Calculated properties

a mean-field microkinetic model on RPBE//rev-vdW-DF2 (worse than guessing on published processes) gives thermal ALD of RhSi on Si-terminated MnP-type RhSi(011) (axes b < a < c) from Rh(Me-amd)(CO)2, then SiHCl3, then H2 (doses: 10 Pa for 2 s then 100 Pa for 10 s then 100 Pa for 10 s, with 5 s purges, Me-amd: N,N'-dimethylacetamidinate) (remark: this model missed its lab check; growth from the precursor alone may be false; the precursor already loosens a ligand as it lands; the model has no sink for the precursor's carbon, so any that stays limits growth; no growth of RhSi; that may be false, as this functional puts deposition too far uphill; not yet steady) a net GPC (Rh, 100 °C) of 0.071 atoms/nm² and a net GPC (Si, 100 °C) of 0.00 atoms/nm².

a mean-field microkinetic model on rev-vdW-DF2 (worse than guessing on published processes) gives Rh(111) surface under thermal ALD of Rh with [RhCl(CO)2]2 and N2H4 supplied in turn (doses: 10 Pa for 2 s then 100 Pa for 10 s, with 5 s purges) (remark: this model missed its lab check; the model has no sink for the precursor's carbon, so any that stays limits growth; unlimited, CVD-like growth from an endless supply of gas) a net GPC (Rh, 300 °C) of 6.9 atoms/nm² and a net GPC (Rh, 400 °C) of 280 atoms/nm².